First-principles data

adsorbed ruthenium cluster of 5 atoms on clean TiN(100), adsorption only, no surface reaction
functional: GGA-PBEsol
remark: the same calculation in r2SCAN+rVV10 missed its lab check
energy of the heaped or upright form less the flat-lying form: -0.69 eV

2-atom Pt cluster on hydroxylated α-Al2O3(0001), with 15.3 bridging OH per nm², adsorption only, no surface reaction
functional: r2SCAN+rVV10
remark: this method missed its lab check
energy of the heaped or upright form less the flat-lying form: -0.78 eV

3-atom iridium cluster on the α-cristobalite SiO2(101) surface functionalized with 4.9 Si-CH3 groups/nm², adsorption only, no surface reaction
functional: rev-vdW-DF2
remark: the same calculation in r2SCAN+rVV10 missed its lab check; rests on an intact structure that is metastable against reacting with the surface
energy of the heaped or upright form less the flat-lying form: -0.28 eV